Simulation summary

According to ωB97M-V/C-PCM//B3LYP-D4, the aqueous cleavage of the Si-Si bond of Si(OH)-Si at a corner of a ten-atom cage cut from silicon and capped with H, as on a (111) face (a cluster model of silicon) by HF (3 further explicit waters, etchant at 1 mol/L, associative path) (remark: this method missed its lab check; rough, as its top isn't a saddle) has a maximum Gibbs energy rise from the reactants or any minimum to a later transition state at 25 °C of 98.1 kJ/mol and a decadic logarithm of the Eyring–Polanyi rate per bond in s⁻¹ at 25 °C with etchant at 1 mol dm⁻³ of -4.4. According to ωB97M(2)//PBE0-D3(BJ), the gas-phase reaction [SbI3]2 → 2 SbI3 (remark: not checked against measurements; the dimer is a loose pair) has a dissociation enthalpy at 298 K of 33.4 kJ/mol. At the r²SCAN+rVV10 level, Ce-doped monoclinic ZrO2 (P21/c) with 6.25% of cation sites substituted (clamped to the polar phase's (001) plane at -2% biaxial strain, in its own lowest orientation, one quasi-random Zr30Ce2O64 cell) (remark: not checked against measurements) shows a shortest edge length of the pseudo-cubic unit cell of 4.986 Å, an intermediate pseudocubic lattice constant of 5.183 Å and a longest pseudocubic lattice parameter of 5.385 Å. At the rev-vdW-DF2 level, NH2N on the (10-15) surface of ruthenium shows a smallest bond length between N of the adsorbate and Ru of the surface of 2.13 Å, a r(N–N) within the adsorbate of 1.46 Å and an intramolecular N–H bond length of the adsorbed species of 1.03 Å.